crystal & symmetry & case & theory & remark & eigenvalue of the ¹³⁹La hyperfine interaction tensor with the smallest absolute value [MHz] & principal ¹³⁹La hyperfine coupling of second-largest magnitude [MHz] & largest-magnitude principal value of the ¹³⁹La hyperfine tensor [MHz] \\
\hline
hexagonal La2O3 & P-3m1 & Ti on La's site, charge +2, spin 1/2, about Cs symmetry, nucleus: La with 7 O at 2.34 to 2.80 Å, 2.8 Å from the atom with the most spin, mean of 2 alike & HSE06 & the isotropic part lacks core polarization & -9.46 & -10.6 & -13.0 \\